Simulation summary

An In atom (bonded to 5 O; 2.64 Å from the defect) at an O vacancy holding one H (charge -1; as H on metal; the missing O was bonded to 3 In and 1 Ga; nearest metals Ga at 1.9 Å, In at 2.4 Å, In at 2.6 Å, In at 2.7 Å and In at 3.1 Å) in amorphous In-Ga oxide (In:Ga = 1:1) was studied in DFT (r2SCAN) (remark: not checked against measurements; a learned potential made the glass; it may ionize in a larger cell; metals trap two of the electrons, and in HSE06 such forms are almost never as stable as charge +1; includes a lasting rearrangement of the glass; without the cell's charged background, about 0.2 eV higher per unit of positive charge; with the core hole its sign may differ), where its initial-state In 1s core-level binding energy shift relative to the In average in the defect-free film equals 0.83 eV and its initial-state In 1s core-level binding energy shift relative to the same atom in the defect-free structure equals 0.47 eV. Within rev-vdW-DF2, the step in which adsorbed IrF$_6$ and adsorbed B react to give adsorbed IrF$_5$ and adsorbed BF on Ir(100) is found to have a length of the breaking Ir-F bond in the transition state of 1.95 Å, a length of the forming F-B bond in the transition state of 2.55 Å, a rigid-slab imaginary frequency at the first-order saddle point, given as a positive number of 28 cm⁻¹, a Bader charge on the adsorbate in the transition state (net) of -1.01 e and a change in forward activation energy on including zero-point energy of 0.00 eV.